{"compound": "ZrTa4C5", "space_group": "I4/mmm", "system": "neutral Ta vacancy (site 1 of 2), 50-atom cell, from the pure elements", "method": "r²SCAN+SOC", "formation enthalpy [eV]": 4.20}